First-principles data

Within ωB97X-D3(BJ), the product complex of the gas-phase reaction Hf(CH3O)(MeCp)2(CH3) + Si(NH2)4 → Hf(CH3O)(MeCp)(CH3)(NH2) + Si(NH2)3(cyclo[C(CH3)CHCHCHCH]) (singlet; second reactant: a molecular model of an amino group; surface modeled: silicon nitride) is found to have a d(Si–C) for the bond formed by the reaction of 2.03 Å and a Mayer bond order (MBO) of the Si–C bond created during the reaction of 0.78.
the reactant complex of the gas-phase reaction Ru(C2H5)Cp(CO)2 + Si(OH)3(Si(OH)3) → Ru(Si(OH)3)(C2H5)(CO)2 + Si(OH)3(cyclo[CHCHCHCHCH]) (singlet; second reactant: a molecular model of an oxygen vacancy, which is an Si-Si bond; surface modeled: silica) was studied in ωB97X-D3(BJ), where its d(Si–C) for the bond formed by the reaction equals 4.08 Å and its Mayer bond order (MBO) of the Si–C bond created during the reaction equals 0.00.
Within B3LYP-D4/C-PCM, TS2 for HF2⁻-mediated Si–C bond cleavage of Si(OH)3–CH3 in water, a cluster model of a low-k organosilicate (1 further explicit water, etchant at 1 mol/L, associative path; at this point: Si-C breaks and H transfer) is found to have a Si–C distance to the leaving group of 2.247 Å and an imaginary-mode frequency ν_i (magnitude) of 1037 1/cm.
Within B3LYP-D4/C-PCM, the first intermediate in the aqueous cleavage of the Si-C bond of Si(OH)2F-CH2SiH3 (a cluster model of SiC or SiCO) by NH2O⁻ (3 further explicit waters, etchant at 1 mol/L, associative path; at this point: adduct) is found to have a Si–C distance to the leaving group of 1.883 Å.